Q: What does HISS+SOC give for MgGaAs(001) (C2, monoclinic) (22.5 Å film) (remark: doubtful: the cells may differ in a second way, such as a distortion that only some of them made, so their differences needn't come from the stated change)?
A: The theoretical direct gap Eg,dir is 1.028 eV.

Q: What does r2SCAN meta-GGA give for Mn2Co4Ga2C(101) (I4/mmm, tetragonal) (12.6 Å film)?
A: The electronic DOS in a window of about ±0.2 eV centered on the Fermi energy is 0.264 states/eV per atom, the electron spin polarization in an energy window around EF is 45.37 % and the largest on-site spin moment is 3.469 μB.